Computed values

reaction N2* → 2 N* on Si-terminated C49-TiSi2(021) (axes a < c < b)
functional: harmonic transition-state theory on optB88-vdW//rev-vdW-DF2
remark: the same calculation in rev-vdW-DF2 missed its lab check on barriers
log₁₀ of the forward rate constant kf (s⁻¹) at 200 °C: 12.5
log₁₀ of the forward rate constant kf (s⁻¹) at 300 °C: 12.7
log₁₀ of the forward rate constant kf (s⁻¹) at 400 °C: 12.8
lg(k_rev/s⁻¹) at 300 °C, site-normalised, unit coverages: -9.6
log10 of the reactive sticking probability at 300 °C: -1.6

reaction AlH(dmap)* → AlH* + dmap* on Al/Ni-terminated NiAl(110), dmap: 1-dimethylamino-2-propoxide
functional: harmonic transition-state theory on optB88-vdW//rev-vdW-DF2
remark: the same calculation in rev-vdW-DF2 missed its lab check on barriers
log₁₀ of the forward rate constant kf (s⁻¹) at 200 °C: -3.6
log₁₀ of the forward rate constant kf (s⁻¹) at 300 °C: -0.6
log₁₀ of the forward rate constant kf (s⁻¹) at 400 °C: 1.5
lg(k_rev/s⁻¹) at 300 °C, site-normalised, unit coverages: 6.8

Zn(C₂H₅)₂* + MoF₆* → Zn(C₂H₅)₂F* + MoF₅* on Mo(110)
functional: harmonic transition-state theory on rev-vdW-DF2
remark: this method missed its lab check on barriers; an adsorbed state has a lower form, perhaps behind a barrier; the path may rise further; only an estimate, as no saddle converged; further bonds break past the saddle
log10 of the site-normalized forward rate constant in s⁻¹ at unit coverages, 200 °C: 10.9
log10 of the site-normalized forward rate constant in s⁻¹ at unit coverages, 300 °C: 11.2
log10 of the site-normalized forward rate constant in s⁻¹ at unit coverages, 400 °C: 11.3

elementary step RhCl(CO)₂* + B* → Rh(CO)₂* + BCl* on Rh(211)
functional: harmonic transition-state theory on rev-vdW-DF2
remark: this method missed its lab check on barriers; a lower path, on which other bonds change too, may exist; the barrier may be too low, as DFT didn't follow the whole path
log10 of the site-normalized forward rate constant in s⁻¹ at unit coverages, 200 °C: -0.3
log10 of the site-normalized forward rate constant in s⁻¹ at unit coverages, 300 °C: 2.0
log10 of the site-normalized forward rate constant in s⁻¹ at unit coverages, 400 °C: 3.6
lg(k_rev/s⁻¹) at 300 °C, site-normalised, unit coverages: 2.5

reaction Ir(acac)3* + H* → Ir(acac)2* + Hacac* on Ir(211), Hacac: acetylacetone (enol), acac: acetylacetonate
functional: harmonic transition-state theory on RPBE//rev-vdW-DF2
remark: the path may rise further; only an estimate, as no saddle converged
log10 of the site-normalized forward rate constant in s⁻¹ at unit coverages, 200 °C: -12.1
log10 of the site-normalized forward rate constant in s⁻¹ at unit coverages, 300 °C: -7.5
log10 of the site-normalized forward rate constant in s⁻¹ at unit coverages, 400 °C: -4.3
lg(k_rev/s⁻¹) at 300 °C, site-normalised, unit coverages: -23.6

the reaction cyclo[CH(O)CH2CHCHCHCHCH2CH]* → cyclo[C(O)CH2CHCHCHCHCH2CH]* + H* on Cu(111)
functional: harmonic transition-state theory on optB88-vdW//rev-vdW-DF2
remark: the same calculation in rev-vdW-DF2 missed its lab check on barriers
log₁₀ of the forward rate constant kf (s⁻¹) at 200 °C: 6.6
log₁₀ of the forward rate constant kf (s⁻¹) at 300 °C: 7.9
log₁₀ of the forward rate constant kf (s⁻¹) at 400 °C: 8.9
lg(k_rev/s⁻¹) at 300 °C, site-normalised, unit coverages: 3.6

elementary step CH₂CHCHC* + O* → CHCHCHC* + OH* on Ru(101̄1)
functional: harmonic transition-state theory on optB88-vdW//rev-vdW-DF2
remark: the same calculation in rev-vdW-DF2 missed its lab check on barriers; a lower path, on which other bonds change too, may exist
log10 of the site-normalized forward rate constant in s⁻¹ at unit coverages, 200 °C: -2.7
log10 of the site-normalized forward rate constant in s⁻¹ at unit coverages, 300 °C: 0.1
log10 of the site-normalized forward rate constant in s⁻¹ at unit coverages, 400 °C: 2.0
lg(k_rev/s⁻¹) at 300 °C, site-normalised, unit coverages: 1.4

SiH₃SiH₂* → SiH₃* + SiH₂* reaction on nickel-terminated δ-Ni₂Si(100) (axes b < a < c)
functional: harmonic transition-state theory on rev-vdW-DF2
remark: this method missed its lab check on barriers; a bond is so stretched that an adsorbate may be little more than its pieces; the barrier may be too low, as DFT didn't follow the whole path
log₁₀ of the forward rate constant kf (s⁻¹) at 200 °C: 9.0
log₁₀ of the forward rate constant kf (s⁻¹) at 300 °C: 9.6
log₁₀ of the forward rate constant kf (s⁻¹) at 400 °C: 10.0

the reaction Ir(PF3)* → Ir* + PF3* on Si-terminated IrSi(011) (axes b < a < c)
functional: harmonic transition-state theory on r2SCAN+rVV10//rev-vdW-DF2
remark: the same calculation in rev-vdW-DF2 missed its lab check on barriers
log₁₀ of the forward rate constant kf (s⁻¹) at 200 °C: -8.6
log₁₀ of the forward rate constant kf (s⁻¹) at 300 °C: -5.0
log₁₀ of the forward rate constant kf (s⁻¹) at 400 °C: -2.4
lg(k_rev/s⁻¹) at 300 °C, site-normalised, unit coverages: 3.8

step MoI₄* + H* → MoI₃* + HI* on the Si-terminated (112) facet of the tetragonal phase of MoSi₂
functional: harmonic transition-state theory on RPBE//rev-vdW-DF2
remark: close to its periodic image, so may depend on the cell's size; further bonds break past the saddle
log10 of the site-normalized forward rate constant in s⁻¹ at unit coverages, 200 °C: -5.7
log10 of the site-normalized forward rate constant in s⁻¹ at unit coverages, 300 °C: -2.4
log10 of the site-normalized forward rate constant in s⁻¹ at unit coverages, 400 °C: -0.1
lg(k_rev/s⁻¹) at 300 °C, site-normalised, unit coverages: -6.1

Al(C₂H₅)₂F* → Al(C₂H₅)₂* + F* on Al/Co-terminated CoAl(110)
functional: harmonic transition-state theory on RPBE//rev-vdW-DF2
remark: further bonds break past the saddle
log₁₀ of the forward rate constant kf (s⁻¹) at 200 °C: 6.7
log₁₀ of the forward rate constant kf (s⁻¹) at 300 °C: 7.9
log₁₀ of the forward rate constant kf (s⁻¹) at 400 °C: 8.7
lg(k_rev/s⁻¹) at 300 °C, site-normalised, unit coverages: 12.3
log10 of the reactive sticking probability at 300 °C: -6.9

[Al(CH₃CH(CH₂)CH₃)2(acac)](ad) → [Al(CH₃CH(CH₂)CH₃)(acac)](ad) + CH₃CH(CH₂)CH₃(ad) on Al₃Sc(111) (Al/Sc termination), acac: acetylacetonate
functional: harmonic transition-state theory on rev-vdW-DF2
remark: this method missed its lab check on barriers
log₁₀ of the forward rate constant kf (s⁻¹) at 200 °C: 1.4
log₁₀ of the forward rate constant kf (s⁻¹) at 300 °C: 3.5
log₁₀ of the forward rate constant kf (s⁻¹) at 400 °C: 5.0
lg(k_rev/s⁻¹) at 300 °C, site-normalised, unit coverages: 0.3
log10 of the reactive sticking probability at 300 °C: -3.0

splitting of surface-bound MoNCl into surface-bound MoCl and one nitrogen adatom on the (001) face of beta-Mo₂N terminated by molybdenum and nitrogen
functional: harmonic transition-state theory on r2SCAN+rVV10//rev-vdW-DF2
remark: the same calculation in rev-vdW-DF2 missed its lab check on barriers; the surface itself rearranges
log₁₀ of the forward rate constant kf (s⁻¹) at 200 °C: 2.7
log₁₀ of the forward rate constant kf (s⁻¹) at 300 °C: 4.5
log₁₀ of the forward rate constant kf (s⁻¹) at 400 °C: 5.7
lg(k_rev/s⁻¹) at 300 °C, site-normalised, unit coverages: 8.6

the reaction RuF4* → RuF3* + F* on Ru/Si-terminated CsCl-type RuSi(110)
functional: harmonic transition-state theory on rev-vdW-DF2
remark: this method missed its lab check on barriers; the barrier may be too low, as DFT didn't follow the whole path; the barrier may be far too high, as the path may not begin at the reactant's lowest pose
log₁₀ of the forward rate constant kf (s⁻¹) at 200 °C: 6.3
log₁₀ of the forward rate constant kf (s⁻¹) at 300 °C: 7.6
log₁₀ of the forward rate constant kf (s⁻¹) at 400 °C: 8.5
lg(k_rev/s⁻¹) at 300 °C, site-normalised, unit coverages: 1.4

loss of one H atom from adsorbed CHCHC(CHC)CHCH to the Ni(111) surface, leaving CHCHC(CHC)CHC* and H*
functional: harmonic transition-state theory on RPBE//rev-vdW-DF2
log₁₀ of the forward rate constant kf (s⁻¹) at 200 °C: 7.5
log₁₀ of the forward rate constant kf (s⁻¹) at 300 °C: 8.5
log₁₀ of the forward rate constant kf (s⁻¹) at 400 °C: 9.2
lg(k_rev/s⁻¹) at 300 °C, site-normalised, unit coverages: 8.0

BN(a) → B(a) + N(a) dissociation step on the Al-terminated RuAl(100) facet
functional: harmonic transition-state theory on RPBE//rev-vdW-DF2
log₁₀ of the forward rate constant kf (s⁻¹) at 200 °C: -10.0
log₁₀ of the forward rate constant kf (s⁻¹) at 300 °C: -6.0
log₁₀ of the forward rate constant kf (s⁻¹) at 400 °C: -3.3
lg(k_rev/s⁻¹) at 300 °C, site-normalised, unit coverages: 4.9